r²SCAN predicts that WAs2 (C2/m) (under biaxial strain of +2.4% in the (100) plane, other dimensions fixed) has a reflectance at 589 nm of 46.68 %, a refractive index at 589 nm of 4.337, an extinction coefficient at 589 nm of 2.013, a refractive index at 193 nm of 1.719 and an extinction coefficient at 193 nm of 2.984.

PBEsol gives Al2CrMo3C2 (P3m1) (+6.75% shear deformation between [1-100] and [11-20]) (remark: doubtful: two programs disagree under PBEsol) a reflectance at 589 nm of 43.47 % and an extinction coefficient at 589 nm of 2.225.

PBEsol gives W8SiC3 (R-3m) a reflectance at 589 nm of 51.02 % and a refractive index at 193 nm of 1.758.

PBEsol predicts that Ga6InP4Sb3 (Cm) has a reflectance at 589 nm of 43.96 %, a refractive index at 589 nm of 4.527, an extinction coefficient at 589 nm of 1.328, a refractive index at 193 nm of 0.883 and an extinction coefficient at 193 nm of 2.478.